Computed values

At the HSE06 + spin-orbit coupling level, holes in C10H14CuIS2 (C2/m) (remark: The holes are so heavy that they may hop rather than move in bands, which the calculation assumes) shows a thermoelectric power (TEP) at room temperature with doping of 1e+18 per cubic centimetre of 702 μV K⁻¹, a thermoelectric power (TEP) at room temperature with doping of 1e+19 per cubic centimetre of 503 μV K⁻¹, a thermoelectric power (TEP) at room temperature with doping of 1e+20 per cubic centimetre of 303 μV K⁻¹ and a thermoelectric power (TEP) at room temperature with doping of 1e+21 per cubic centimetre of 84 μV K⁻¹. At the HSE06 + spin-orbit coupling level, holes in the valence band of SrZnO₂ (Pnma) shows a thermoelectric power (TEP) at room temperature with doping of 1e+18 per cubic centimetre of 687 μV K⁻¹, a thermoelectric power (TEP) at room temperature with doping of 1e+19 per cubic centimetre of 489 μV K⁻¹, a thermoelectric power (TEP) at room temperature with doping of 1e+20 per cubic centimetre of 293 μV K⁻¹ and a thermoelectric power (TEP) at room temperature with doping of 1e+21 per cubic centimetre of 106 μV K⁻¹. According to HSE06 + spin-orbit coupling, mobile electrons in YAgTe₂ (P-42₁m) has a thermoelectric power (TEP) at room temperature with doping of 1e+18 per cubic centimetre of -467 μV K⁻¹, a thermoelectric power (TEP) at room temperature with doping of 1e+19 per cubic centimetre of -277 μV K⁻¹, a thermoelectric power (TEP) at room temperature with doping of 1e+20 per cubic centimetre of -134 μV K⁻¹ and a thermoelectric power (TEP) at room temperature with doping of 1e+21 per cubic centimetre of -53 μV K⁻¹. At the HSE06 + spin-orbit coupling level, holes in the valence band of Li₃As (P6₃/mmc) shows a thermoelectric power (TEP) at room temperature with doping of 1e+18 per cubic centimetre of 442 μV K⁻¹, a thermoelectric power (TEP) at room temperature with doping of 1e+19 per cubic centimetre of 252 μV K⁻¹, a thermoelectric power (TEP) at room temperature with doping of 1e+20 per cubic centimetre of 109 μV K⁻¹ and a thermoelectric power (TEP) at room temperature with doping of 1e+21 per cubic centimetre of 44 μV K⁻¹.